Simulation summary

bare W(110) slab, reaction C5H14NSi* + H2 → SiMe3(NMe2) + H* at a full inhibitor layer of (dimethylamino)trimethylsilane (bound by SiMe3(NMe2) → SiC5H14N* + ½ H2; 2.0 per nm²), cell footprint 1.48 nm² / r2SCAN+rVV10 (remark: this method missed its lab check on layers' densities and losses) / energy change of reaction from isolated reactants to adsorbed products: -0.57 eV / net reaction energy with reactants and products at infinite separation: 0.50 eV / by-product desorption energy: 1.07 eV
HfO2 (amorphous, bare surface), reaction [C6H5N]H* + Hf(NMe2)4 → [C6H5N]Hf(NMe2)3* + HNMe2 (Hf(NMe2)4 = tetrakis(dimethylamido)hafnium) at a full inhibitor layer of aniline (bound by aniline → C6H6N* + H*; 1.7 per nm²), less one molecule per cell,, supercell area 1.19 nm², p_gas = 10 Pa / transition-state theory on HSE06-D3(BJ)//r2SCAN+rVV10 (remark: not checked against measurements; one patch of a glass that a learned potential made; the reference layer relaxed to a lower form; with estimated vibrations) / log10(k/s⁻¹) from the adsorbed state at 250 °C: -0.1
native oxide of Co metal (wurtzite CoO(0001) model, 5.7 bridging OH groups per nm²), reaction O-[C6H11]* + Ru(EtCp)2 → O-Ru(EtCp)* + [C6H11]EtCp* (Ru(EtCp)2 = bis(ethylcyclopentadienyl)ruthenium) at a full inhibitor layer of 3-hexyne (bound by hexyne + H* → C6H11*; 2.8 per nm²), less one molecule per cell,, supercell area 1.40 nm², p_gas = 10 Pa / transition-state theory on HSE06-D3(BJ)//r2SCAN+rVV10 (remark: not checked against measurements; a higher saddle may lie on the way; an unconfirmed saddle; the product can fall back, so it assumes a further step that takes 1 s; with estimated vibrations) / log₁₀ of the net reaction rate per surface site (s⁻¹) at 150 °C, side reactions ignored: -35.6 / log₁₀ of the net reaction rate per surface site (s⁻¹) at 250 °C, side reactions ignored: -29.3 / log₁₀ of the net reaction rate per surface site (s⁻¹) at 350 °C, side reactions ignored: -26.3
bare Cu(111) slab, bis(acetylacetonato)dicarbonylruthenium adsorbed on a full inhibitor layer of aniline (bound by aniline → C6H6N* + ½ H2; 5.4 per nm²), cell footprint 1.48 nm² / r2SCAN+rVV10 / closest H···H contact between the adsorbed molecule and the inhibitor layer: 2.20 angstrom / elevation of the precursor's Ru above the highest non-hydrogen atom of the undisturbed layer: 4.4 angstrom / Q_Bader(adsorbate): -0.01 e
bare Ru(0001) slab, reaction Ru(acac)2(CO)2 → Ru(acac)(CO)2* + acac* (Ru(acac)2(CO)2 = bis(acetylacetonato)dicarbonylruthenium) at a full inhibitor layer of butanethiol (bound by BuSH → C4H9S* + ½ H2; 5.7 per nm²), supercell area 1.57 nm², p_gas = 10 Pa / transition-state theory on optB88-vdW//r2SCAN+rVV10 (remark: not checked against measurements; a structure isn't fully relaxed; a surface atom is drawn up, over an unknown barrier; from a constrained structure, not a true saddle; the final products' energy is unknown; with estimated vibrations) / log₁₀ of the net reaction rate per surface site (s⁻¹) at 150 °C, side reactions ignored: -84.7 / log₁₀ of the net reaction rate per surface site (s⁻¹) at 250 °C, side reactions ignored: -69.2 / log₁₀ of the net reaction rate per surface site (s⁻¹) at 350 °C, side reactions ignored: -58.6
amorphous SiO2 with 4.1 OH per nm², GaCl3 adsorbed on a full inhibitor layer of (dimethylamino)trimethylsilane (bound by SiMe3(NMe2) + H* → SiC3H9* + C2H7N; 2.8 per nm²), less one molecule per cell,, 1.45 nm² cell / transition-state theory on HSE06-D3(BJ)//r2SCAN+rVV10 (remark: not checked against measurements; one patch of a glass that a learned potential made; the slab has a lower form; with estimated vibrations) / Arrhenius activation energy Ea,des for desorption of the intact molecule, T = 250 °C: 1.14 eV / log10 k_des (k_des in s⁻¹) for desorption of the intact molecule at 150 °C: 4.3 / log10 k_des (k_des in s⁻¹) for desorption of the intact molecule at 250 °C: 6.9 / log10 k_des (k_des in s⁻¹) for desorption of the intact molecule at 350 °C: 8.7
bare Mo(110) slab, MoO2Cl2 adsorbed on a full inhibitor layer of (dimethylamino)dimethyl(3,3,3-trifluoropropyl)silane (bound by SiMe2(C2H4CF3)(NMe2) → SiC7H15NF3* + ½ H2; 2.0 per nm²), cell footprint 1.54 nm² / optB88-vdW//r2SCAN+rVV10 (remark: not checked against measurements; the adsorbed precursor is ionized, so this holds only at about one per cell) / energy of molecular adsorption, with negative values meaning bound: -0.93 eV
TiN(100) (clean surface), reaction C4H7O2* → C3H7* + CO2 at a full inhibitor layer of butanoic acid (bound by nPrCOOH → C4H7O2* + ½ H2; 5.6 per nm²), cell footprint 1.78 nm² / transition-state theory on rev-vdW-DF2//r2SCAN+rVV10 (remark: r2SCAN+rVV10 missed its lab check on layers' densities and losses; a higher saddle may lie on the way; faster ways of decomposing weren't searched; the loss may only thin the layer; with estimated vibrations) / log₁₀ of the net reaction rate per surface site (s⁻¹) at 150 °C, side reactions ignored: -22.9 / log₁₀ of the net reaction rate per surface site (s⁻¹) at 250 °C, side reactions ignored: -16.0 / log₁₀ of the net reaction rate per surface site (s⁻¹) at 350 °C, side reactions ignored: -11.3 / log₁₀ of the net reaction rate per surface site (s⁻¹) at 450 °C, side reactions ignored: -7.9